{"formula": "trigonal ZrPt2S2Te4", "sg": "P3m1", "case": "neutral antisite Te on the Zr sublattice, 36-atom supercell, elemental reference states", "xc": "vdW-DF2", "remark": "doubtful: it includes the strain energy of another functional's geometry", "formation energy [eV]": 4.6}
{"formula": "hexagonal TiPdGe", "sg": "P-62m", "case": "Nb replacing Pd, with 16.7% niobium", "xc": "HSE06", "density of states within about 0.4 eV of the Fermi level [states/eV per atom]": 0.398}
{"formula": "monoclinic Ag2HgGeSe3Te", "sg": "Cm", "xc": "r2SCAN", "lattice constant a [Å]": 8.620, "lattice constant b [Å]": 8.448, "lattice constant c [Å]": 7.424, "density [g/cm³]": 6.361, "mean distance to the nearest neighbour [Å]": 2.520, "β of the conventional cell [°]": 124.5}
{"formula": "monoclinic SnGe8C", "sg": "Cm", "xc": "r2SCAN", "density [g/cm³]": 5.522, "mean distance to the nearest neighbour [Å]": 2.303, "lattice constant a [Å]": 20.47, "lattice constant b [Å]": 3.911, "lattice constant c [Å]": 5.549, "β of the conventional cell [°]": 105.5}
{"formula": "CsCl-type ThSe", "case": "(110) surface plane, t_film = 15.3 Å", "xc": "r2SCAN", "mean distance to the nearest neighbour [Å]": 3.126, "distance between the film's outermost nuclei [Å]": 12.93, "shortest distance between two atoms [Å]": 3.078}
{"formula": "cubic NbO", "sg": "Pm-3m", "lab value": "band gap 0 eV (NaCl type, a metal, no gap)", "xc": "HSE06", "calculated band gap [eV]": 0.0}
{"formula": "HfZrAl3", "sg": "C2", "xc": "PET-OMat-S (machine-learned potential)", "formation energy [eV per atom]": -0.5}
{"formula": "cubic HfIrCoAl", "sg": "F-43m", "case": "(110) surface plane, t_film = 6.5 Å", "xc": "r2SCAN", "density of states within about 0.2 eV of the Fermi level [states/eV per atom]": 0.501, "spin polarisation near the Fermi level [%]": -11.00, "largest spin moment on one atom [μB]": 1.372}